formula	space group	case	method	remark	result
aqueous cleavage of the Si-O bond of Si-OH at a corner of the cage Si4O6, whose other corners bear H (a cluster model of SiO2) by acid hydrolysis with H3O⁺	-	3 further explicit waters, etchant at 1 mol/L, associative path	LC-ωPBE-D3(BJ)/SMD//B3LYP-D4	this method missed its lab check; the change with temperature is unreliable; probably too high, as the hydronium must stay beside the bond	log₁₀(k$_{TST}$/s⁻¹) per bond (80 °C, [etchant] = 1 M) 0.5; log₁₀(k$_{TST}$/s⁻¹) per bond (160 °C, [etchant] = 1 M) 1.0
monoclinic ZrO$_2$	P2$_1$/c	Y$_{\mathrm{Zr}}$-Nb$_{\mathrm{Zr}}$ associate, charge +1, spin 1/2, about C1 symmetry, nucleus: Zr with 7 O at 2.03 to 2.34 Å, 2.17 Å from the atom with the most spin	HSE06	-	e²qQ/h (⁹¹Zr) 24.9 MHz; asymmetry parameter η 0.87; spin density integrated over the atom's Voronoi cell -0.015 electrons; integrated s spin density inside the atomic PAW sphere -0.003 electrons; net p-electron spin within the atom's projector augmented-wave sphere -0.001 electrons; d-orbital spin population in the atom's PAW sphere -0.011 electrons
W dopant on the Hf site at the 180° (100) domain wall in orthorhombic Pca2_1 HfO$_2$	-	with the tetragonal pattern kept and the polar layers in register, charge +2, defect at (0, 0, 0) of the non-polar parent's cell, one defect per 51 Å² of wall	r²SCAN+rVV10	not checked against measurements; the fixed cell favours places midway through a step; uncorrected for its images' field, which can attract the wall	defect–domain-wall binding energy (positive = attractive) 0.098 eV
amorphous InGaZnO_x (In/Ga/Zn molar ratio 2/3/1)	-	Ga atom (bonded to 4 O; 2.38 Å from the defect) at an O vacancy holding one H (charge +1; as H on metal; the missing O was bonded to 1 In, 2 Ga and 1 Zn; nearest metals Ga at 2.0 Å, Zn at 2.1 Å, In at 2.3 Å, Ga at 2.4 Å and Ga at 3.4 Å)	r²SCAN	such values missed their lab check; a learned potential made the glass; includes a lasting rearrangement of the glass	⁷¹Ga quadrupole coupling constant (C_Q) -16.7 MHz; electric field gradient asymmetry parameter 0.38
(2×1)-reconstructed silicon (100) surface with one bromine atom bonded to each dimer atom	-	one impact of a neutral 50 eV Ar atom, incident at 30° from the normal, on a line that passes 1.73 Å from Br 2.1 Å above the top and 1.54 Å from Si 1.2 Å below the top, slab at 0 K, depths below the host's highest atom, negative above it	r²SCAN molecular dynamics	one trajectory, not a mean	increase in potential energy at t = 0.8 fs -0.04 eV; increase in potential energy at t = 5 fs 0.02 eV; increase in potential energy at t = 9.2 fs 0.54 eV; increase in potential energy at t = 13.4 fs 2.80 eV; increase in potential energy at t = 17.8 fs 8.24 eV; increase in potential energy at t = 22.6 fs 12.53 eV
Co	P63/mmc	in uniaxial strain normal to (0001), lateral lattice held	PBEsol	past the first instability in PBEsol	deformation energy ΔE at 12% strain in tension 158.2 meV atom⁻¹; deformation energy ΔE at 15% strain in tension 228.7 meV atom⁻¹; deformation energy ΔE at 18% strain in tension 304.8 meV atom⁻¹; deformation energy ΔE at 21% strain in tension 384.3 meV atom⁻¹; deformation energy ΔE at 24% strain in tension 465.2 meV atom⁻¹; deformation energy ΔE at 27% strain in tension 546.1 meV atom⁻¹
OsAl	Pm-3m	suspended 0.57 nm diameter [111]-oriented nanowire, 10 atoms per repeat, as Al5Os5	RPBE on rescaled r²SCAN geometries	partly reconstructed from the ideal cut; functionals differ widely on its moments	electronic density of states at the Fermi energy, N(E$_F$) 0.648 states/(eV atom)
diamond-cubic Ge	Fd-3m	Sn$_{\mathrm{Ge}}$-N$_{\mathrm{Ge}}$ associate, at the measured lattice, charge 0, C3v symmetry, atom: the defect's N, with 3 Ge and 1 Sn as neighbours	r²SCAN	-	on-site IFC along the stiffest principal axis (rest of the lattice fixed) 7.98 eV/Å²; second-largest eigenvalue of the single-atom Hessian (all other atoms frozen) 6.21 eV/Å²; on-site force constant along the softest direction (all other atoms fixed) 6.19 eV/Å²